B3LYP-D4/C-PCM run on second transition state in the aqueous cleavage of the Ge-O bond of GeH3-OH by water, 3 further explicit waters, in pure water, associative path; at this point: Ge-O breaks and 2 H transfers finished: interatomic distance r(Ge-O) for the bond to the departing group = 2.197 Å, magnitude of the imaginary wavenumber = 412 cm⁻¹
B3LYP-D4/C-PCM run on INT2 for Ge–O bond cleavage in Ge(OGeH₃)₂(OH)-OGeH₃ (GeO₂ cluster model) by aqueous HF₂⁻, 3 further explicit waters, etchant at 1 mol/L, associative path; at this point: adduct finished: interatomic distance r(Ge-O) for the bond to the departing group = 1.986 Å, new Ge–F bond length = 1.863 Å, new bond–leaving group bond angle = 177 deg